InGaZnO4 quenched into the amorphous state at 3 K ps⁻¹, O atom (bonded to 1 In, 1 Ga and 1 Zn; 2.86 Å from the defect) at an O vacancy holding one H (charge -1; as H on metal; the missing O was bonded to 3 In; nearest metals In at 1.9 Å, In at 1.9 Å, In at 2.0 Å, Zn at 2.9 Å and Ga at 3.5 Å)
functional: DFT-r2SCAN
remark: not checked against measurements; a learned potential made the glass; metals trap two of the electrons, and in HSE06 such forms are almost never as stable as charge +1; includes a lasting rearrangement of the glass; without the cell's charged background, about 0.2 eV higher per unit of positive charge; with the core hole its sign may differ
O 1s binding energy shift without final-state effects, relative to the O average in the defect-free film: -0.30 eV
O 1s binding energy shift in the initial-state approximation, relative to the same atom without the defect: 0.10 eV